Simulation summary

SevenNet-0 (machine-learned potential) predicts that TiTaAl4 in Imma (+0.8% isotropic strain within the (100) plane) has an E_strain of 0.596 meV atom⁻¹ and an average in-plane stress (tensile positive) of 0.746 GPa.
PET-MAD-S 1.6 (machine-learned potential) gives a freestanding sheet of SnGeSeTe (uniaxially strained in-plane by +0.8%, normal to a shortest lattice vector) (remark: doubtful: it relaxed to a cell whose proportions differ from the given one's by over 8%) an E_strain of 0.277 meV atom⁻¹ and a uniaxial stress (tension positive) of 0.123 N/m.
PET-MAD-S 1.6 (machine-learned potential) predicts that Hf4CN2 in I-4m2 (-0.8% biaxial strain in the (100) plane) has an E_strain of 2.569 meV atom⁻¹ and an average in-plane stress (tensile positive) of -3.907 GPa.
PET-OMat-S (machine-learned potential) gives Al5InSb6 in P31m (-2% biaxial strain in the (0001) plane) an E_strain of 8.129 meV atom⁻¹ and an average in-plane stress (tensile positive) of -2.136 GPa.
PBEsol predicts that Sn3SiGe4 in P3m1 (-1.2% isotropic strain within the (11-20) plane) has an E_strain of 3.243 meV atom⁻¹ and an average in-plane stress (tensile positive) of -1.564 GPa.
PET-MAD-S 1.6 (machine-learned potential) gives Sc4N3F3 in C2 (uniaxially strained by +2% along [100]) an E_strain of 1.773 meV atom⁻¹ and a uniaxial stress σ (positive in tension) of 2.271 GPa.
PBEsol gives β-Si3N4 in P63/m (+1.6% biaxial strain in the (0001) plane) an E_strain of 8.903 meV atom⁻¹ and an average in-plane stress (tensile positive) of 8.540 GPa.
GFN1-xTB (tight binding) predicts that ZrTi7N8 in C2/m (-0.5% isotropic strain within the (001) plane) has an E_strain of 0.348 meV atom⁻¹ and an average in-plane stress (tensile positive) of -2.046 GPa.
SevenNet-0+D3(BJ) (machine-learned potential) gives ferruccite (NaBF4) (+0.5% isotropic strain within the (100) plane) an E_strain of 0.128 meV atom⁻¹ and an average in-plane stress (tensile positive) of 0.344 GPa.
PBE+D3(BJ) gives GeF2 in Pnma (+1.5% isotropic strain within the (001) plane) an E_strain of 0.575 meV atom⁻¹ and an average in-plane stress (tensile positive) of 0.535 GPa.
MACE-MPA-0 (machine-learned potential) gives Pt5Ni3 in Cmm2 (ε_biax = +2% in the (100) plane, all other strains zero) an E_strain of 16.76 meV atom⁻¹ and an average in-plane stress (tensile positive) of 9.000 GPa.
PET-OMAD-S (machine-learned potential) gives In5P2As3 in R3m (-1.5% biaxial strain in the (11-20) plane) an E_strain of 4.248 meV atom⁻¹ and an average in-plane stress (tensile positive) of -1.673 GPa.
PET-OMat-S (machine-learned potential) predicts that Co2AgPd in P2/m (uniaxially strained by +1% along [001], zero transverse strain) has an E_strain of 1.026 meV atom⁻¹ and a uniaxial stress σ (positive in tension) of 2.341 GPa.
PET-OMat-S (machine-learned potential) gives monoclinic Nb6C5 (uniaxially strained by -2.4% along [100]) an E_strain of 7.612 meV atom⁻¹ and a uniaxial stress σ (positive in tension) of -8.190 GPa.
MACE-MPA-0 (machine-learned potential) predicts that Ir3Rh in C2/m (+2.25% shear, axes [100] and [010]) has an E_strain of 4.157 meV atom⁻¹ and a τ of 4.136 GPa.
MACE-MPA-0 (machine-learned potential) gives Cs2LiInCl6 in P4/mmm (ε_biax = +1.6% in the (001) plane, all other strains zero) (remark: doubtful: it relaxed to a cell whose proportions differ from the given one's by over 8%) an E_strain of 2.581 meV atom⁻¹ and an average in-plane stress (tensile positive) of 0.771 GPa.